With HSE06 hybrid DFT, we obtain for CoCaBaF6 (space group No. 163) a calculated minimum vertical gap between the valence and conduction bands of 5.23 eV. Calculations on Sc3VO6 (space group R-3) with HSE06 hybrid DFT yield a calculated minimum vertical gap between the valence and conduction bands of 2.95 eV. With HSE06 hybrid DFT, we obtain for Li2TeO3 (space group P-1) a calculated minimum vertical gap between the valence and conduction bands of 4.80 eV, a calculated band gap with SOC of 4.62 eV and a calculated direct band gap with SOC of 4.79 eV. With HSE06 hybrid DFT, we obtain for BaRb2P4O12 (space group No. 82) a calculated minimum vertical gap between the valence and conduction bands of 7.41 eV and a calculated band gap with SOC of 7.40 eV. Calculations on Mn3Cr3Sn2O16 (space group Cm) with HSE06 hybrid DFT yield a calculated minimum vertical gap between the valence and conduction bands of 2.12 eV and a calculated band gap with SOC of 2.12 eV. Calculations on NpIn2TlBr6 (space group No. 146) with HSE06 hybrid DFT yield a calculated minimum vertical gap between the valence and conduction bands of 3.30 eV. With HSE06 hybrid DFT, we obtain for NbGaCaO5 (space group No. 15) a calculated minimum vertical gap between the valence and conduction bands of 4.59 eV and a calculated band gap with SOC of 4.54 eV. Calculations on Re3CsS4Br2 (space group No. 14) with r2SCAN+rVV10 yield a calculated minimum vertical gap between the valence and conduction bands of 2.15 eV and a calculated band gap with SOC of 1.95 eV.